| Formula | Symmetry | Case | Method | Remark | Formation energy [eV/atom] |
|---|---|---|---|---|---|
| rhombohedral NbSSe | R3m | sheet, 1 layer thick | optB88-vdW | doubtful: it includes the strain energy of another functional's geometry | -0.97 |
| monoclinic LaLuTaNbO$_{8}$ | P2 | - | WC | doubtful: it includes the strain energy of another functional's geometry | -3.23 |
| monoclinic ordered TiGe$_{0.5}$Si$_{1.5}$ | C2 | - | SevenNet-l3i5 (machine-learned potential) | - | -0.54 |
| TiSnS4 | P2/m | sheet, 1 layer | vdW-DF-cx | - | -0.92 |
| monoclinic ordered Si$_{1.5}$Ge$_{0.5}$C | Cc | - | PBE+D3(BJ) | doubtful: it includes the strain energy of another functional's geometry | 0.09 |
| InAlGa2O6 | R3, #146 | - | PBE | doubtful: it includes the strain energy of another functional's geometry | -1.96 |
| trigonal GeSiCSn | P3m1 | - | RPBE | doubtful: it includes the strain energy of another functional's geometry | 0.41 |
| hexagonal ordered Mg$_{0.25}$Zn$_{0.75}$ | P6$_{3}$/mmc | - | PET-OMAD-S (machine-learned potential) | - | -0.07 |
| trigonal W$_{2}$Mo | P$\bar{3}$m1 | - | PET-OMAD-S (machine-learned potential) | - | 0.00 |
| orthorhombic GaAl$_{5}$P$_{6}$ | Pmm2 | - | PBE | - | -0.59 |
| Cd4ZnTe5 | R3m | - | PET-OMAD-S (machine-learned potential) | - | -0.37 |
| monoclinic NbWS$_{2}$Se$_{2}$ | Pm | - | r²SCAN+D3(BJ) | - | -0.96 |
| monoclinic SnGe$_{4}$STe$_{4}$ | Cm | - | LDA | doubtful: it includes the strain energy of another functional's geometry | -0.14 |
| In2GaAlAs4 | Cm | - | PBE | - | -0.32 |
| SnSi2Ge2 | Cm | - | PBEsol | - | 0.07 |
| orthorhombic Y$_{2}$ScInAlN$_{5}$ | Imm2 | - | LDA | doubtful: it includes the strain energy of another functional's geometry | -1.68 |
| Ge4Bi3SbSe10 | Pm | - | PET-OMat-S (machine-learned potential) | - | -0.25 |
| orthorhombic ordered Ta$_{0.5}$Nb$_{0.5}$N | Pmm2 | - | SCAN | doubtful: it includes the strain energy of another functional's geometry | -1.27 |
| orthorhombic ordered GeS$_{0.5}$Se$_{0.5}$ | Pmc2$_{1}$ | - | SevenNet-l3i5 (machine-learned potential) | doubtful: it includes the strain energy of another functional's geometry | -0.24 |
| TaVH | Cm | - | PBEsol | - | -0.17 |
| Cs2HF | R-3m | - | SevenNet-0+D3(BJ) (machine-learned potential) | - | -1.45 |
| beta-ZrNCl | - | - | r²SCAN+rVV10 | - | -2.22 |
| rhombohedral AlIn$_{3}$Sb$_{3}$As | R3m | - | r2SCAN | doubtful: it includes the strain energy of another functional's geometry | -0.28 |
| cubic AgTe$_{3}$ | Im$\bar{3}$m | - | PBEsol | - | 0.02 |